Calculated properties

rev-vdW-DF2 run on Mo3WSe8 (P-6m2) finished: energy of formation = -0.65 eV per atom
HSE06 run on GaYN₂ (P3̄m1) finished: calculated smallest direct gap = 1.683 eV